Calculations on the reaction N-H* + Ru(EtCp)2 → N-Ru(EtCp)* + EtCpH (Ru(EtCp)2 = bis(ethylcyclopentadienyl)ruthenium) at a full inhibitor layer of butanal (bound by butanal → C4H8O*; 0.9 per nm²) on amorphous Si3N4 with 4.3 NH2 and 4.3 NH per nm² (1.16 nm² cell) with r²SCAN+rVV10 (remark: one patch of a glass that a learned potential made; the slab has a lower form) yield a q_Bader of the reacting N atom at the transition state of -1.58 e, a q_Bader of the reacting H atom at the transition state of 0.28 e, a q_Bader of the reacting Ru atom at the transition state of 0.78 e and a q_Bader of the reacting C atom at the transition state of -0.14 e.